Calculated properties

* Si(111) surface with all other sites capped by H, band of the antisymmetric Si-H stretch of SiH3 bonded to Si (2 modes per cell) at the reacting site after the step SiH4(g) → SiH3* + H* (at two neighbouring top atoms (bare Si and bare Si)), 1.2 nm² surface cell: DFT (PBEsol) (remark: not checked against measurements; the product may have lower forms) infrared intensity (per cell, field normal to the surface) 0.1 km/mol